Simulation summary

monoclinic AgCNS, ε_[100] = -1.5%, uniaxial
functional: DFT (r2SCAN)
electron band mass: 0.66 m_e

LuAgS2 (I41md)
functional: LDA+U
electron band mass: 0.23 m_e

LiZn2GaS4 (I-42m)
functional: WC
electron band mass: 0.21 m_e

wurtz-stannite AgCd2GaS4, (001) plane strained biaxially by -4.5%
functional: DFT (PBEsol)
electron band mass: 0.12 m_e

Bi4Sb2S9 (Cm)
functional: rev-vdW-DF2
electron band mass: 0.20 m_e

MgAlAsSe (R3m)
functional: DFT (r2SCAN)
remark: doubtful
electron band mass: 0.15 m_e

KSrAs (P4/nmm), keeping the KSrSb lattice
functional: DFT-LDA
electron band mass: 0.18 m_e

In6AlSb7 (R3)
functional: DFT (r2SCAN)
electron band mass: 0.02 m_e

CaMoS4 (I41/a)
functional: DFT (r2SCAN)
electron band mass: 0.87 m_e

KVCl6 (F-43m), +2% uniaxial strain along [111]
functional: DFT (PBEsol)
remark: doubtful
electron band mass: 1.57 m_e

Cd2PbSe2Te (P3m1), keeping the Cd2HgSe2Te lattice
functional: DFT (r2SCAN)
electron band mass: 0.36 m_e

CdI2-type SiS2
functional: DFT (r2SCAN)
electron band mass: 0.38 m_e

C4H15B11Br6Pb (P-1)
functional: HSE06+D3
electron band mass: 0.95 m_e

SiGeO4 (I-4), +3.6% shear strain between [100] and [001]
functional: GLLB-SC
electron band mass: 0.61 m_e

C2H6O6 (P21/c), at 3 GPa
functional: DFT-LDA
electron band mass: 3.88 m_e

C20Br14N4 (P-1), pressure: 3 GPa
functional: rVV10
electron band mass: 1.46 m_e

WMoS3Se, sheet, +2% uniaxial strain in its plane, at right angles to a shortest lattice vector
functional: revTPSS
electron band mass: 0.37 m_e

Sc2In2P3F3 (C2), ε_[010] = +3%, uniaxial
functional: DFT (r2SCAN)
electron band mass: 0.30 m_e

In8P7As (Fmm2)
functional: DFT (r2SCAN)
electron band mass: 0.07 m_e

Ba2SOCl2 (C2), keeping the Ca2SOCl2 lattice
functional: r²SCAN+D3(BJ)
electron band mass: 0.79 m_e

GaVO4 (Cmcm), on the lattice of AlVO4
functional: DFT (PBEsol)
remark: doubtful
electron band mass: 2.74 m_e

C18H4Cl4As4S4 (P-1), ε_[001] = -3%, uniaxial
functional: rVV10
remark: doubtful
electron band mass: 2.37 m_e

PbGeSi4N8 (I-4), +1.5% [100]/[001] shear strain
functional: GFN1-xTB (tight binding)
electron band mass: 0.84 m_e

Sc2Se2Te (Immm), +1% equibiaxial strain in (001), other strain components zero
functional: SCAN+rVV10
electron band mass: 0.58 m_e

C5H6IN3O2 (P212121), pressure: 0.5 GPa
functional: HSE06+D3(BJ)
electron band mass: 5.65 m_e

K3SeF (Pm-3m)
functional: DFT (r2SCAN)
electron band mass: 0.31 m_e

ScHSSe (Cmc21), +3% biaxial strain in the (010) plane
functional: r²SCAN+D3(BJ)
electron band mass: 1.04 m_e

C8H9NSe (P-1), +1.5% equibiaxial strain in (001), other strain components zero
functional: r²SCAN+D3(BJ)
electron band mass: 1.51 m_e

InGaMgO4 (R3m), -0.8% biaxial strain in the (0001) plane
functional: DFT (PBEsol)
electron band mass: 0.25 m_e

CdZnSnO4 (Pmma), -3% strain along [001], no Poisson relaxation
functional: DFT (PBEsol)
electron band mass: 0.17 m_e

MgGa2O4 (Cmce)
functional: DFT (PBEsol)
electron band mass: 0.28 m_e

Sr3WO6 (C2/m)
functional: DFT (PBEsol)
electron band mass: 0.93 m_e